First-principles data

CsNaSe (P4/nmm, No. 129), neutral V_Na, 24-atom supercell; DFT (r2SCAN); average displacement of first-nearest-neighbor atoms away from the defect site 0.133 Å; largest host-atom relaxation distance 0.171 Å
TaWCr4 (F-43m, No. 216), neutral V_Ta, 24-atom supercell; DFT (r2SCAN); average displacement of first-nearest-neighbor atoms away from the defect site -0.053 Å; largest host-atom relaxation distance 0.075 Å